Computed values

| Crystal | Space group | System | Functional | Calculated Eg [eV] |
|---|---|---|---|---|
| selenium(VI) oxide | #182 | - | r2SCAN | 0.0 |
| Sn6SSeTe4 | #8 | fixed Zn6SSeTe4 cell | HSE06 | 0.0 |
| C10H10Br6IN2P | C2/m | - | r2SCAN+D4 | 0.8 |
| TiSn2Pt2S10 | #156 | fixed TiSn2Pt2Se10 cell | HSE06 | 0.8 |
| BaSrZrS4 | #11 | - | GLLB-SC | 4.5 |
| BiSb2Te4 | #166 | - | HSE06 | 0.0 |
| C14H14N4O6 | #2 | - | HSE03 | 3.2 |
| MgCdZn2S4 | R3m | +0.75% biaxial strain in the (0001) plane | HSE06 | 2.8 |
| Cu3Al2InSe6 | #5 | - | r2SCAN0 | 2.5 |
| K3TaSeTe3 | R3m | - | PBE0 | 2.7 |
| Pb3Zn4S5Se2 | #160 | - | HSE06 | 0.8 |
| CdBe2S2Se | R3m | - | CAM-B3LYP | 4.9 |
| MgCd2Sc6In3 | #12 | - | r2SCAN | 0.0 |
| Hg2RhAl3 | R-3m | at 10 GPa | BLYP | 0.0 |
| NaMoW2Se3 | P21/m | - | r2SCAN | 0.0 |
| Pd5Mg | #189 | - | HSE06 | 0.0 |